Simulation summary

4H-SiC, Mg_Si-O_i pair, 4H polytype, charge +1, spin 1/2, on the quasi-cubic site of Si, about C1 symmetry, nucleus: C with 4 Si at 1.87 to 1.90 Å, 2.85 Å from the atom with the most spin
functional: HSE06
principal ¹³C hyperfine value (smallest in size): 6.70 MHz
principal ¹³C hyperfine value (middle in size): 6.86 MHz
principal ¹³C hyperfine value (largest in size): 29.1 MHz
core-polarization part of the isotropic ¹³C hyperfine coupling: -8.07 MHz